First-principles data

HSE06 gives YInS2 (R-3m, No. 166) a min[E_CB2(k) − E_CB1(k)] for k near the CBM (HSE06, up to 5 eV) of 0.21 eV and a HSE06 limited electron DOS mass of 2.00 m₀.
r2SCAN gives tantalum borate (I4_1/amd, No. 141) a ρ of 8.00 g/cm³, an energy above the convex hull of competing phases of -68 meV/atom and a cohesive energy per atom of 7.18 eV atom⁻¹. As measured, TaBO4 (I41/amd) has a density of 7.86 g/cm³ (behierite).
Boltzmann equation in PET-OMat, on a structure that the potential relaxed and DFT didn't predicts that CaMo2O4 (Pnma, No. 62) (temperature: 300) has an off-diagonal share of the lattice thermal conductivity at 300 K in an MLIP-based BTE calculation of 6.75 %, a fraction of the scattering of heat-carrying phonons arising from four-phonon (4ph) processes at 300 K in a Boltzmann transport calculation with a machine learning interatomic potential (MLIP) of 17.8 %, a mean free path above which phonons carry half of the heat at 300 K (Boltzmann transport, machine-learned potential) of 16.5 nm, a κph(300 K) along a from Boltzmann transport with a machine-learned force field of 3.15 W/m·K, a lattice thermal conductivity along the b axis at 300 K from the Boltzmann transport equation with a machine-learning potential of 12.02 W/m·K and a c-axis phonon thermal conductivity κph at T = 300 K (Boltzmann transport equation, MLFF) of 4.86 W/m·K.
HSE06 gives KTiTaO5 (Pnma) a magnetic moment of 0.00 μB per atom.